DFT results

| Crystal | Space group | System | Functional | Average nearest-neighbor distance [Å] | Slab thickness between the outermost nuclei [Å] | Shortest interatomic distance [Å] |
|---|---|---|---|---|---|---|
| AgIBr2 (100) surface | C2/m, #12 | 3.7 Å film | r²SCAN | 2.748 | 2.096 | 2.736 |
| Sc3Ru2Al (101) surface | P4/mmm, #123 | 6.1 Å film | r²SCAN | 2.595 | 4.947 | 2.549 |